Simulation summary

formula	symmetry	functional	T_MFA [K]	Θ_CW [K]	magnon bandwidth [meV]	maximum spin-wave velocity [km s⁻¹]	velocity of the slowest spin waves [km s⁻¹]
orthorhombic CaMg14TiO16 (calcium magnesium titanium oxide)	Pmmm	DFT-r2SCAN	169	-160	46	30	0.81